DFT results

NO on clean Si(100)-p(2×2) with buckled dimers (adsorbed without dissociation, 0.85/nm²) was studied in rev-vdW-DF2//r2SCAN+rVV10 (remark: the same calculation in r2SCAN+rVV10 missed its lab check), where its Ead (negative values indicate attraction to the surface) equals -2.11 eV.